First-principles data

## reaction Si(CH3)(OC(CH3)(CHC(CH3)(O)))* → acac* + SiCH3* on Ru(0001), acac: acetylacetonate
RPBE//rev-vdW-DF2 results
forward activation barrier from the adsorbed reactant: 0.45 eV